[PBEsol + Kubo-Greenwood] cubic cobalt disilicide (Fm-3m, no. 225), random distribution of Sb on the Si sublattice, 2.9 per 100 lattice sites, or 4% of the Si sites, atoms at rest, averaged over directions (remark: the extrapolation to zero broadening is over 20% unsure): residual resistivity = 3.5 μΩ cm, residual resistivity per defect concentration = 1.2 μΩ cm per % of sites
[r2SCAN + Kubo-Greenwood on PBEsol geometries] cubic aluminium (Fm-3m, no. 225), random distribution of Ti on the Al sublattice, 5.8 per 100 lattice sites, atoms at rest, averaged over directions: residual resistivity = 33.7 μΩ cm, residual resistivity per defect concentration = 5.8 μΩ cm per % of sites
[PBEsol + Kubo-Greenwood] cubic wolfram (Im-3m, no. 229), random distribution of Cr on the W sublattice, 25.0 per 100 lattice sites, atoms at rest, averaged over directions (remark: the extrapolation to zero broadening is over 20% unsure; spin-orbit coupling, which is left out, would probably raise it): residual resistivity = 5.0 μΩ cm, residual resistivity per defect concentration = 0.20 μΩ cm per % of sites
[r2SCAN + Kubo-Greenwood on PBEsol geometries] orthorhombic titanium disilicide (Fddd, no. 70), random distribution of Ru on the Ti sublattice, 11.9 per 100 lattice sites, or 36% of the Ti sites, atoms at rest, averaged over directions (remark: the true value may be far higher, owing to localization): residual resistivity = 343 μΩ cm, residual resistivity per defect concentration = 29 μΩ cm per % of sites
[LDA + Kubo-Greenwood on PBEsol geometries] cubic ruthenium monoaluminide (Pm-3m, no. 221), random distribution of P on the Al sublattice, 11.8 per 100 lattice sites, or 24% of the Al sites, atoms at rest, averaged over directions: residual resistivity = 20.2 μΩ cm, residual resistivity per defect concentration = 1.7 μΩ cm per % of sites
[PBEsol + Kubo-Greenwood] cubic metallic rhodium (Fm-3m, no. 225), random distribution of As on the Rh sublattice, 2.9 per 100 lattice sites, atoms at rest, averaged over directions: residual resistivity = 11.5 μΩ cm, residual resistivity per defect concentration = 4.0 μΩ cm per % of sites